DFT results

Q: What does GGA-PBE give for Sc3IrC (Pm-3m)?
A: The cell volume per atom is 17.2 Å^3/atom.

Task: estimate the GGA-PBE result for Pd5Au2Tl (P4/mmm).
Answer: cell volume per atom 16.8 Å^3/atom